MN12-SX predicts that CaAs₂ [Pnma] has a calculated E_gap (HOMO-LUMO) of 0.142 eV.

HSE06 gives Si4CGe3 [Pmm2] a density of states N(E) averaged over approximately EF ± 0.4 eV of 0.030 states/eV per atom.

r2SCAN gives a neutral Ni-on-As antisite in Ca6NiAs2 [P-62m] (27-atom cell) a density of states N(E) averaged over approximately EF ± 0.4 eV of 0.482 states/eV per atom.

PET-MAD-S 1.6 (machine-learned potential) predicts that the (110) surface of Ru3GeSi2 [P4/mmm] (4.2 Å film) has a surface formation energy of 1.81 J/m2.

r2SCAN predicts that a neutral Al vacancy (site 3 of 3) in In5Al3As8 [Pm] (32-atom cell) has a calculated width of the largest electronic gap close to EF of 0.734 eV and a calculated E_gap (HOMO-LUMO) of 0.000 eV.

PBEsol predicts that a (0001) slab of MnNi₃ [R3̄m] (slab thickness = 4.0 Å) has a calculated E_gap of 0.00 eV. Measurements on bulk MnNi3 (ordered fcc, Pm-3m) find a band gap of 0 eV (metallic, no gap).

BEEF-vdW predicts that VSnSe4 [P2/m] (remark: doubtful: the cell and its end members may not have kept one structure) has an energy relative to the composition-weighted average of SnSe₂ and VSe₂ in their P3̄m1 forms of 71.89 meV/atom.

PBEsol gives a neutral Ge vacancy (10-fold site) in LaNi₆Ge₄ [P6̄m2] (33-atom simulation cell, with respect to the elemental phases) a ΔEf of 2.37 eV.

r2SCAN predicts that a (1 0 1) slab of VW₄Si₃ [I4/mcm] (slab thickness = 6.4 Å) has an electron work function of 4.57 eV.

r2SCAN gives In5As2Sb3 [Cm] a lattice constant a of 14.98 angstrom, a b-axis lattice constant of 4.504 angstrom and a cell parameter along the c axis of 11.06 angstrom.

GAM predicts that a neutral Ga vacancy (site 5 of 5) in InGa5As3Sb3 [Pmm2] (24-atom cell) has a calculated E_gap (HOMO-LUMO) of 0.000 eV.

AM05 predicts that a Zn substitutional on Mg (site 3 of 3) in Mg₅Y₃ [Cmmm] (1 out of 20) has a density of states N(E) averaged over approximately EF ± 0.4 eV of 0.832 states/eV per atom.